Calculated properties

When a SiCl2N(CH3)2 surface species on tetragonal MoSi2(110) with Mo and Si in the outermost layer is calculated with optB88-vdW//rev-vdW-DF2 (remark: the same calculation in rev-vdW-DF2 missed its lab check; some starts fell apart, so it may be short-lived), the E_form relative to CH4, NH3, SiH4, HCl and H2 gases is -2.15 eV.
We ran DFT-HSE06 on interstitial O near the Ge(001)/Al2O3 interface (1.5 Å into the Ge from interface 2, the lower (001) face of Ge against Al2O3, bonded to 2 Ge at charge 0, bonded to 1 Al + 2 Ge at charge -2, Fermi level at the VBM of Ge, against O2 molecules) (remark: one site in one model; not converged with the cell's size; not checked against measurements) and found that its defect formation energy in charge state 0 is -2.29 eV and its defect formation energy in charge state -1 is -1.05 eV.
When an extra oxygen atom in an interstitial position near the SiO2/SiC(1-100) boundary (4H polytype) (1.8 Å into the 4H-SiC from interface 2, bonded to 1 C + 1 Si at charge +2, bonded to 3 Si at charge -2, Fermi level at the VBM of 4H-SiC, against O2 molecules) is calculated with DFT-HSE06 (remark: one site in one model; includes a wider rearrangement of the stack; the defect moves or rebonds away from this site; not checked against measurements), the defect formation energy in charge state 0 is -1.33 eV.
When interstitial O near the interface of Al2O3 on cation-terminated In0.5Ga0.5As(001) (3.0 Å into the In0.5Ga0.5As from interface 2, the lower cation-terminated (001) face of In0.5Ga0.5As against Al2O3, bonded to 1 As + 1 Ga at charge 0, bonded to 2 Al + 1 Ga at charge -2, Fermi level at the VBM of In0.5Ga0.5As, against O2 molecules) is calculated with DFT-HSE06 (remark: one site in one model; not checked against measurements), the defect formation energy in charge state 0 is -1.31 eV.